Formula; Space group; Case; Functional; Mean density of states in a window of roughly ±0.4 eV centred on EF [states/eV per atom]
NbSiAs; P4/nmm; In substituting for Si, 1 in 8; DFT-r2SCAN; 0.247